First-principles data

Within r²SCAN+rVV10 with HSE06 band edges, an interstitial H atom in AgP15 (P-1) (at the allowed chemical potentials that minimize its formation energy) is found to have a formation energy (charge +1, Fermi level at VBM) of 0.03 eV and a formation energy (charge -1, Fermi level at VBM) of 2.56 eV.
Within r2SCAN meta-GGA, Cs2RbCoC6N6 (001) (P21/c) (terminated by half a layer of Cs2N2 over C) is found to have an E_surf of 0.23 J/m2.
Within r2SCAN meta-GGA, MgCu2SiSe4 (103) (I-42m) (terminated by Cu over Se and, on the other side, terminated by Se over Si) is found to have an avg. surface energy γ_s of 0.48 J/m2, an energy separation of unfilled surface states below the conduction-band bottom of 0.24 eV and an average tensile surface stress (τ_11 + τ_22)/2 of 0.3 N/m.
Within r²SCAN+rVV10 with HSE06 band edges, Mg substituting for Al in Al2Cs3Sb3 (P21/m) (remark: further charges may be stable) is found to have a zero-phonon transition energy for electron capture by the q = 0 defect of 1.01 eV.